DFT results

C₃N₂Ti₆ (space group No. 12) by r²SCAN => average bond length from C to its 6 closest atoms 2.131 Å